r²SCAN gives Zn2Co2La3 (space group #12) a bulk modulus of 52 GPa. r2SCAN+U+rVV10 gives Pb2VBr6 (space group R-3) a nearest neighbours (V–Br) of 2.63 Å and a nearest neighbours (Pb–Br) of 3.03 Å. r²SCAN predicts that Ga2AuNb3 (space group #65) has a states at the Fermi level of 0.39 per eV per atom. r2SCAN shifted to the HSE06 gap predicts that OsSc4Cl4 (space group #15) has a calculated onset above band gap of 0.16 eV, an onset of direct absorption at 10 per μm of 2.06 eV, a direct absorption at 589 nm of 16 per μm and an efficiency of an ideal solar cell 0.5 μm thick by direct absorption of 27.3 %. r²SCAN gives ZnCuHf (space group #71) a states at the Fermi level per eV per atom of its element (Hf 5d) of 1.24, a states at the Fermi level per eV per atom of its element (Cu 3d) of 0.15 and a states at the Fermi level per eV per atom of its element (Zn 3d) of 0.020. r²SCAN gives Ga13Sn3 (space group Amm2) a resistivity times mean free path along worst axis of 12.0 ×10⁻¹⁶ Ω m². r²SCAN gives Cd3O6S (space group #2) a mean Bader charge (Cd) of 1.33 e, a mean Bader charge (S) of 4.07 e and a mean Bader charge (O) of -1.35 e. r2SCAN+rVV10 gives Hg2PaBr5 (space group I4/mmm) a states at the Fermi level of 0.62 per eV per atom.